DFT results

crystal, system, method, remark, "ΔEB(Ga 1s, initial state) with respect to the pristine-film Ga average [eV]", initial-state Ga 1s core-level binding energy shift relative to the same atom in the defect-free structure [eV]
amorphous InGaO_x (In/Ga = 1/2), "Ga atom (neighbours O at 1.84, 1.90 and 1.94 Å; H at 1.53 Å; nearest metal Ga at 3.02 Å; 1.53 Å from the defect) at an O vacancy holding one H (charge -1; as H on metal; the missing O was bonded to 3 Ga; nearest metals Ga at 1.6 Å, In at 2.2 Å, Ga at 2.3 Å, Ga at 2.9 Å and Ga at 3.4 Å)", DFT-r2SCAN, "not checked against measurements; a learned potential made the glass; metals trap two of the electrons, and in HSE06 such forms are almost never as stable as charge +1; without the cell's charged background, about 0.2 eV higher per unit of positive charge; with the core hole its sign may differ", -0.13, -0.51
amorphous InGaO_x (In/Ga = 1/5), "Ga atom (bonded to 5 O; 3.92 Å from the defect) at an O vacancy holding one H (charge -1; as H on metal; the missing O was bonded to 1 In and 2 Ga; nearest metals Ga at 1.4 Å, Ga at 1.6 Å, In at 2.4 Å, Ga at 2.8 Å and Ga at 3.4 Å)", DFT-r2SCAN, "not checked against measurements; a learned potential made the glass; metals trap two of the electrons, and in HSE06 such forms are almost never as stable as charge +1; without the cell's charged background, about 0.2 eV higher per unit of positive charge; with the core hole its sign may differ", -0.11, -0.08
"amorphous mixed oxide of indium, gallium and zinc in the atomic proportions 1:2:1", "Ga atom (with a share of the trapped electrons; neighbours O at 1.91, 1.92 and 1.95 Å; nearest metal In at 2.67 Å; 1.71 Å from the defect) at an O vacancy with one H 3.5 Å away (charge -1; as H on metal; the missing O was bonded to 1 In and 2 Ga; the metals nearest to the vacant site are In at 1.5 Å, Ga at 1.7 Å, In at 2.6 Å, Ga at 2.9 Å and Ga at 3.2 Å)", DFT-r2SCAN, "not checked against measurements; a learned potential made the glass; metals trap two of the electrons, and in HSE06 such forms are almost never as stable as charge +1; without the cell's charged background, about 0.2 eV higher per unit of positive charge; with the core hole its sign may differ", -0.14, -0.19
"amorphous mixed oxide of indium, gallium and zinc in the atomic proportions 3:2:1", "Ga atom (bonded to 4 O; 3.49 Å from the defect) at an O vacancy holding one H (charge +1; as H on metal; the missing O was bonded to 3 In; nearest metals In at 2.0 Å, In at 2.5 Å, In at 3.2 Å, In at 3.3 Å and Ga at 3.5 Å)", DFT-r2SCAN, "not checked against measurements; a learned potential made the glass; without the cell's charged background, about 0.2 eV higher per unit of positive charge; with the core hole its sign may differ", 0.14, 0.08